DFT results

Crystal, Symmetry, System, Functional, Remark, Energy of substitution [eV]
monoclinic TlBC₄N₄, "C2/c, No. 15", "P replacing C, 1 in every 16 substituted", optB88-vdW, doubtful: it includes the strain energy of another functional's geometry, 1.8
La8As3P3N, R-3m, "Se substituting for P, 1 in 6", LDA, doubtful: it includes the strain energy of another functional's geometry, -1.1
TiS, P63/mmc, "Co substituting for Ti, 1 in 18", r2SCAN, "doubtful: the cells may be in different spin or electronic states, so their differences needn't come from the stated change", 2.1
cubic Y₃Ni₆Al₂, "Im-3m, No. 229", "Hf replacing Y, 1 in every 12 substituted", GAM, doubtful: it includes the strain energy of another functional's geometry, -0.2
tetragonal BaO₂, -, "Al replacing O, 1 in every 32 substituted", WC, doubtful: it includes the strain energy of another functional's geometry, 4.2
monoclinic TiSn₃S₄Te₄, "C2, No. 5", "Bi replacing Sn (next to 2 S and 4 Te), 1 in every 6 substituted", PBEsol, -, 0.3
TaW₂SnS₈, -, "Se replacing S (next to 3 W) in a sheet, 1 in every 32 substituted", PBEsol, -, 0.4
SrMgAuAg, R3m, "La substituting for Sr, 1 in 13", PET-MAD-S 1.6 (machine-learned potential), -, -0.1
orthorhombic ordered Sn₀.₁Ge₀.₂Si₀.₇, "Imm2, No. 44", "Ga replacing Si (site 4 of 7), 1 in every 35 substituted", PBEsol, doubtful, 0.2
tetragonal CrPt₂Pd, "P4/mmm, No. 123", "Ni replacing Cr, 1 in every 8 substituted", PBEsol, doubtful, 0.6
trigonal LaInAl, "P31m, No. 157", "Ge replacing In, 1 in every 9 substituted", r2SCAN, -, 0.2
hexagonal Cr₂N, -, "Al replacing Cr, 1 in every 18 substituted", r²SCAN+rVV10, -, -0.3
LaPdGa, P-6m2, "Hg substituting for Ga, 1 in 12", PBEsol, -, 0.3
purple plague (AuAl₂), "Fm-3m, No. 225", "Rh replacing Al, 1 in every 32 substituted", PBEsol, doubtful, 0.9
cubic MgZrRhZn, "F-43m, No. 216", "Cd replacing Mg, 1 in every 8 substituted", PET-OMat-S (machine-learned potential), -, 0.4
orthorhombic ordered GaP₀.₈₇₅As₀.₁₂₅, "Fmm2, No. 42", "Si replacing Ga (site 4 of 4), 1 in every 24 substituted", PBEsol, doubtful, 1.3
orthorhombic CdP₂, -, "Ni replacing Cd, 1 in every 8 substituted", r²SCAN+rVV10, -, 0.9
rhombohedral Sr₂Rh₃Sn, "R-3m, No. 166", "Na replacing Sr, 1 in every 8 substituted", PBEsol, -, 1.2
face-centered cubic Rh, -, "substitutional Ru, 1 in every 27 substituted", r²SCAN+rVV10, -, -0.1
orthorhombic SrAl₂Te₄, "Cccm, No. 66", "Si replacing Al, 1 in every 8 substituted", PET-MAD-S 1.6+D3(BJ) (machine-learned potential), -, 1.8
trigonal Hf₂CoCu₃Al₂, "P3m1, No. 156", "Cd replacing Cu (next to 3 Al, 3 Co, 1 Cu and 4 Hf), 1 in every 12 substituted", r2SCAN, -, 1.2
trigonal YIrZn, "P31m, No. 157", "Gd replacing Y, 1 in every 9 substituted", optPBE-vdW, doubtful: it includes the strain energy of another functional's geometry, 0.1
AuSb4Te7, P-3m1, "Bi substituting for Sb (site 2 of 2), 1 in 12", rVV10, -, -0.2
FeAl6Si2, P-62m, "Ga substituting for Si, 1 in 6", vdW-DF-cx, doubtful: it includes the strain energy of another functional's geometry, 0.1
monoclinic ordered In₀.₂Al₀.₈P₀.₂As₀.₈, "Cm, No. 8", "Se replacing P, 1 in every 5 substituted", PBEsol, -, 0.5
monoclinic MgHg₂Te₃, "Cm, No. 8", "I replacing Te (next to 2 Hg and 2 Mg), 1 in every 18 substituted", AM05, doubtful: it includes the strain energy of another functional's geometry, 0.3
antiferroelectric PbZrO₃, -, "Sb replacing Pb (8-fold site), 1 in every 8 substituted", HSE06, doubtful: it includes the strain energy of another functional's geometry, 2.2
tetragonal Zr₃GeO₈, "I-42m, No. 121", "Ti replacing Zr (4-fold site), 1 in every 6 substituted", MACE-MPA-0 (machine-learned potential), -, 1.2
tetragonal Co₂ZrSi₂, "I4/mmm, No. 139", "Mo replacing Co, 1 in every 10 substituted", LDA, doubtful: it includes the strain energy of another functional's geometry, 2.2
trigonal TaSn₂, "P3₂12, No. 153", "As replacing Sn, 1 in every 18 substituted", HSE06, doubtful: it includes the strain energy of another functional's geometry, -0.2
tetragonal Hf₅Se₄, "I4/m, No. 87", "Br replacing Se, 1 in every 12 substituted", PET-OMat-S (machine-learned potential), -, 1.5
monoclinic Ge₆Si₅C, "Pm, No. 6", "As replacing Si (site 2 of 5), 1 in every 10 substituted", PBEsol, -, 0.2